1. dolomite-type MnB$_2$SnO$_6$: GGA-PBEsol largest on-site spin moment 4.346 μB
2. FrMnO$_6$At [P312, trigonal]: GGA-PBEsol (remark: not the ground state; doubtful: the moment doesn't fit the electron count, so bands are partly filled on this k-mesh) largest on-site spin moment 2.230 μB
3. FePdNi$_6$ [P-6m2, hexagonal]: HSE largest on-site spin moment 3.447 μB
4. LaCoSb$_2$(1 0 0) [P4/nmm, tetragonal], d$_{slab}$ = 4.3 Å: WC largest on-site spin moment 0.000 μB
5. Mg15ReC24 [Cm]: GGA-PBEsol (remark: doubtful) largest on-site spin moment 0.029 μB
6. MnSnF6 [P-1]: LDA+U largest on-site spin moment 4.664 μB
7. MnBr$_2$ [P6$_3$mc, hexagonal]: PBEsol+SOC largest on-site spin moment 4.412 μB, magnitude of the largest atomic orbital magnetic moment 0.010 μB; vs expt.: MnBr2 (trigonal, P-3m1): ordered moment 5 μB (for Mn, 1.35 K)
8. wolframite-type GaTaO4 [P2/c], Lu substituting for Ta, 1 in 8: r²SCAN largest on-site spin moment 0.576 μB
9. H$_2$MnPCO$_6$ [C2/m, monoclinic]: PBEsol+U largest on-site spin moment 4.702 μB
10. BaMoF6 [R-3m], (11-20) surface, 11.2 Å film: r2SCAN+D3(BJ)-ATM largest on-site spin moment 1.256 μB
11. RbCaH6N3 [C2/c], neutral H vacancy (site 2 of 3), 44-atom cell: GGA-PBEsol (remark: doubtful) largest on-site spin moment 0.273 μB
12. MnCo$_3$(0001) [R-3m, rhombohedral], d$_{slab}$ = 15.8 Å: GGA-PBEsol (remark: doubtful: the cells may be in different spin or electronic states, so their differences needn't come from the stated change) largest on-site spin moment 2.461 μB
13. Cs$_2$CuMnI$_5$Cl [Fmm2, orthorhombic]: M06-SX largest on-site spin moment 4.409 μB
14. gamma-MnO2 [C2/m], (001) surface, 10.5 Å film: r2SCAN+rVV10 (remark: not the ground state) largest on-site spin moment 2.683 μB
15. Mn$_3$Ga, (10-10)-oriented slab, ca. 9 Å thick, outermost gallium exchanged for aluminum: HSE largest on-site spin moment 3.812 μB
16. MgCe$_6$Sn [P4/mmm, tetragonal]: PBEsol+SOC largest on-site spin moment 0.684 μB, magnitude of the largest atomic orbital magnetic moment 0.290 μB